[r2SCAN meta-GGA] Zr0.51La0.2Au0.19Cu0.1 metallic glass (remark: a learned potential made the glass): density = 8.214 g/cm³, mean coordination = 12.0, mean bond length = 3.222 Å, formation energy = -0.186 eV/atom
[r²SCAN+rVV10] a-Si0.5Al0.34Y0.16O1.75 (remark: a learned potential made the glass): density = 2.997 g/cm³, Young's modulus = 90.8 GPa, mean coordination of the cations = 4.54, mean bond length = 1.843 Å, formation energy = -3.17 eV/atom
[r2SCAN meta-GGA] a-Si0.53B0.19Na0.18Zr0.1O1.64 (remark: a learned potential made the glass): static dielectric constant = 5.55
[r²SCAN with HSE06's shift] amorphous Ge50Sb20Te30 (remark: a learned potential made the glass): refractive index at 1550 nm = 5.008